{"compound": "TaMnIrAl", "space_group": "F-43m", "method": "r2SCAN", "static ε_r": 46.7}
{"compound": "skutterudite Sn3Ir2Te3", "space_group": "R-3", "method": "r2SCAN and r2SCAN+rVV10", "static ε_r": 22.2}
{"compound": "BaCoN3", "space_group": "C2/m", "method": "r2SCAN and HSE06", "static ε_r": 10.8}
{"compound": "MgCr2O6", "space_group": "Amm2", "method": "r2SCAN+U and HSE06", "static ε_r": 5.9}